Computed values

PET-OMat-S (machine-learned potential) predicts that HfCuAl (space group F-43m) has a formation energy of -0.26 eV/atom.
PET-MAD-S 1.6 (machine-learned potential) gives Zn3Sb2S2Cl8 (space group C2/m) a formation energy of -0.98 eV/atom.
RPBE predicts that LaYO3 (space group P3m1) (remark: doubtful: it includes the strain energy of another functional's geometry) has a formation energy of -3.26 eV/atom.
DFT-PBE gives Tb4NiGa6Ge6 (space group Im-3m) a formation energy of -0.47 eV/atom.
optB88-vdW gives Sr2NbSnO6 (space group I4/m) a formation energy of -2.86 eV/atom.
DFT-PBE gives CrMoN2 (space group P-3m1) (remark: doubtful) a formation energy of -0.45 eV/atom.
DFT-PBE predicts that HfZrTi2O8 (space group C2/m) (remark: doubtful: it includes the strain energy of another functional's geometry) has a formation energy of -3.08 eV/atom.
DFT-PBE predicts that CsKAgAuCl6 (space group F-43m) has a formation energy of -1.04 eV/atom.
PBE+D3(BJ) predicts that TaZrSe4 (space group P2/m) has a formation energy of -1.06 eV/atom.
r2SCAN+rVV10 predicts that Ni2InSb (space group Pmma) (remark: doubtful: it includes the strain energy of another functional's geometry) has a formation energy of -0.21 eV/atom.
DFT (LDA) predicts that TaNbMo2C2 (space group P3m1) (P3m1 order with 30% unlike pairs) has a formation energy of -0.39 eV/atom.
MACE-MPA-0 (machine-learned potential) predicts that Sr2HfZrO6 (space group Pmm2) has a formation energy of -3.44 eV/atom.